Computed values

Task: estimate the result of a mean-field microkinetic model on r2SCAN+rVV10//rev-vdW-DF2 (worse than guessing on published processes) for W(110) surface under thermal ALD of W with WOF4, NH3 and H2 supplied in turn (doses: 10 Pa for 2 s then 100 Pa for 10 s then 100 Pa for 10 s, with 5 s purges) (remark: this model missed its lab check; saturation is unsure, as dense layers rebuild the surface; no growth of W; that may be false, as this functional puts deposition too far uphill; the outcome rests on a by-product's vapour pressure, which is very unsure).
Answer: net W loading per cycle at T = 200 °C 0.00 atoms/nm²

Task: estimate the r²SCAN result for an O atom (bonded to 2 In and 1 Ga; 3.19 Å from the defect) at an O vacancy (charge +2; the missing O was bonded to 2 In, 1 Ga and 1 Zn; nearest metals Zn at 2.2 Å, In at 2.3 Å, In at 2.3 Å, Ga at 2.9 Å and Ga at 3.2 Å) in amorphous oxide with a metal composition of In:Ga:Zn = 1:3:2 (remark: not checked against measurements; a learned potential made the glass; without the cell's charged background, about 0.2 eV higher per unit of positive charge; with the core hole its sign may differ).
Answer: O 1s BE shift (initial state only) vs. mean O BE of the defect-free film 0.20 eV and O 1s binding energy shift without final-state effects, relative to the same atom in the absence of the defect 0.19 eV

Task: estimate the BEEF-vdW on rev-vdW-DF2 geometries result for an ordered monolayer of the carboxylic acid C7H5F9O2 (R-COOH → RCOO* + ½ H2, R = 1H,1H,2H,2H-perfluorohexyl) on clean Mo(110) (3.58 molecules per nm², 1 per cell) (remark: this kind of calculation missed its lab check; such changes were mostly too negative; a carboxylate has bent over, and binds through its carbon too).
Answer: overlayer-induced change in work function ΔW 0.98 eV

Q: What does r2SCAN+rVV10 give for a 2-atom magnesium cluster supported on hydroxylated α-Al2O3(0001) bearing 15.3 bridging OH per square nanometre (lowest heaped or upright form)?
A: The r_min(Mg-Mg) within the cluster is 3.32 Å, the d_min to surface O is 2.17 Å, the sum of the Bader charges of the cluster atoms is 0.38 e, the net Hirshfeld spin moment of the cluster is 0.0 Bohr magnetons and the E_adh (vs. isolated cluster at its as-adsorbed geometry, positive if bound) is 0.87 eV.

Task: estimate the r2SCAN+rVV10 result for the 8-formula-unit SrZrO3 perovskite supercell with 1 Ga substituted for Zr and 1 F for O (lowest arrangement found, stress-free, space group P1) (remark: not checked against measurements).
Answer: mean Sr–X distance (X = bonded atom) 2.675 Å, smallest nearest-neighbor distance around Sr 2.490 Å, ECN of Sr 8, maximum deviation of strontium from its ideal crystallographic position 0.21 Å, mean Zr–X distance (X = bonded atom) 2.089 Å and smallest nearest-neighbor distance around Zr 1.975 Å

Q: What does ωB97M-V/SMD//B3LYP-D4 give for the aqueous cleavage of the Ge-O bond of GeH2(GeH3)-OH (a cluster model of germanium) by acid hydrolysis with H3O⁺ (3 further explicit waters, etchant at 1 mol/L, associative path) (remark: this method missed its lab check; no saddle was found, so a constrained structure stands in for it)?
A: The electronic energy of TS1 (Ge–O bond formation) relative to the isolated reactants is -31.1 kJ mol⁻¹ and the second-step (Ge–O bond scission) transition-state electronic energy relative to the reactants at infinite separation is -30.4 kJ mol⁻¹.

Q: What does rev-vdW-DF2 give for CHOH adsorbed on a (111) rhodium surface already carrying 1.3 acetylacetonate groups per square nanometer (1.57 nm² cell, acac: acetylacetonate) (remark: this method missed its lab check on clean surfaces)?
A: The ΔE_form with CH4, H2O and H2 gases as the energy reference is 0.93 eV.

Task: estimate the ωB97M-V/SMD//B3LYP-D4 result for aqueous Si-O bond rupture in the Si(NH2)3-OSiH3 cluster model of Si oxynitride with H2F3⁻ as the etching species (3 further explicit waters, etchant at 1 mol/L, associative path) (remark: this method missed its lab check).
Answer: ΔEel(separated reactants → reactant complex) -66.5 kJ mol⁻¹, electronic energy of TS1 (Si–F bond formation and H transfer) relative to the separated reactants -48.1 kJ mol⁻¹, ΔEel (separated reactants → INT1 adduct) -124.3 kJ mol⁻¹, relative electronic energy of TS2 (2 H transfers, separated reactants as zero) -92.3 kJ mol⁻¹, electronic energy ΔE of intermediate 2 (adduct) referenced to the free reactants -145.0 kJ mol⁻¹ and electronic energy of the third transition state relative to the separated reactants, Si-O forms and H transfer -109.1 kJ mol⁻¹

Q: What does RPBE//rev-vdW-DF2 give for the reaction Al(C2H5)2Cl* → Al(C2H5)Cl* + C2H5* on Al/Cu-terminated η2-CuAl(001) (axes b < c < a) (remark: no saddle was found on the path)?
A: The ΔE_max of the proposed path vs. adsorbed reactant is 0.09 eV and the E_max of the proposed path vs. gas-phase reactant is -0.62 eV.

Q: What does HISS give for the point defect F_O in ZrSiO4 (I41/amd) (net spin 0 μB at charge +1 and 1 μB at charge 0) (remark: one charge is never the lowest (negative U); such barriers missed their lab check, and real ones can be far lower)?
A: The classical barrier for electron capture at charge state +1 (configuration-coordinate diagram) is 0.00 eV and the Marcus electron-capture barrier, q = +1 is 0.00 eV.

Task: estimate the optB88-vdW//rev-vdW-DF2 result for the reaction O2* → 2 O* on Ir(211) precovered with 9.1 O per nm² (1.09 nm² cell) (remark: not checked against measurements; the layer rearranges into a higher form than its reference, and a lower one may exist; the layer has a lower arrangement that the search missed; the search may have missed a lower arrangement of the layer).
Answer: reaction energy E_rxn, non-interacting separate adsorbates -1.30 eV

Q: What does rev-vdW-DF2 give for the dissociation of adsorbed HCHO into adsorbed HCO and adsorbed H on the Si-terminated (021) surface of ZrSi2 (c < a < b setting) (remark: not checked against measurements)?
A: The reaction energy E_rxn, non-interacting separate adsorbates is 0.16 eV.